DFT results

r2SCAN gives a Pd₃Ni electrode on ZrO₂ (remark: a learned potential made the glass) an electrode work function (WF) after interface cleavage of 4.84 eV and a W_sep (unrelaxed) of 1.53 J/m².